Within r2SCAN meta-GGA, Li on Si's site in WSi2 (space group I4/mmm) is found to have a Bader charge on Li of 0.82 e, an atomic magnetic moment of lithium of 0.0 μB, a trace of the relaxation volume tensor of 0.3 Å^3, a shortest Li-Si interatomic distance of 2.47 Å and a shortest Li-W interatomic distance of 2.67 Å.

Within r2SCAN meta-GGA, Li on Rh's site in Rh (space group Fm-3m) is found to have a Bader charge on Li of 0.85 e, an atomic magnetic moment of lithium of 0.0 μB, a trace of the relaxation volume tensor of -1.9 Å^3 and a shortest Li-Rh interatomic distance of 2.67 Å.

Vacancy-mediated Li diffusion in cubic Al<sub>3</sub>Sc (scandium trialuminide) (space group Pm-3m) (occupying the Al lattice site, associated with a missing Al atom) was studied in r2SCAN meta-GGA, where its net atomic charge of Li from Bader analysis, lowest-energy state equals 0.83 e, its local magnetic moment on Li in the most stable configuration equals 0.0 μB, its relaxation volume Ω<sub>rel</sub> of the lowest-energy state equals 1.1 Å^3, its shortest Li-Al distance in the lowest-energy state equals 2.85 Å and its shortest Li-Sc distance in the lowest-energy state equals 2.92 Å.

an interstitial Li atom in borosilicate glass with a B:Si ratio of 4:15 (charge state +1, ground-state site in each structural model, averaged over models) was studied in r2SCAN meta-GGA (remark: the glass is a bond-switching model), where its Bader charge of Li equals 0.92 e and its total spin moment M<sub>tot</sub> equals 0 μB.

Li in an interstitial position (Li<sub>i</sub>) in ZB gallium arsenide (charge +1, atom: Li with 4 As at 2.50 Å and 6 Ga at 2.89 Å, part of the defect) was studied in r2SCAN meta-GGA, where its net Bader charge on Li in the ground state equals 0.84 e.

Li_i in amorphous Zr<sub>2</sub>Al<sub>2</sub>O<sub>7</sub> (q = +1 e, averaged over the simulation cells) was studied in r2SCAN meta-GGA (remark: a learned potential made the glass), where its Bader charge of Li at the migration saddle point equals 0.87 e, its N↑ − N↓ at the saddle point of migration equals 0 μB, its nearest-neighbour distance of Li at the migration saddle point equals 1.72 Å and its saddle-point strain energy of the amorphous network during migration equals 1.73 eV.

single Li atom on free-standing ML 1H-WSe<sub>2</sub> with an in-plane Se divacancy, both vacancies in the top face at adjacent sites (landing site when arriving from above) was studied in r2SCAN+rVV10, where its Bader charge of Li equals 0.91 e, its m<sub>Hirshfeld</sub>(Li) equals 0.02 μB, its total spin moment M<sub>tot</sub> equals 1 μB and its nearest-neighbor Li–W distance equals 2.91 Å.

Li interstitial at the (0001) I1 stacking fault in hexagonal ZnO (zinc oxide) (space group P6<sub>3</sub>mc) (charge state +1) was studied in r2SCAN meta-GGA, where its Bader charge of Li at the lowest-energy site in the fault equals 0.87 e, its nearest-neighbor distance of Li at the most stable fault site equals 1.87 Å, its Bader charge of Li far from the fault equals 0.88 e and its nearest-neighbor distance of Li far from the fault equals 1.916 Å.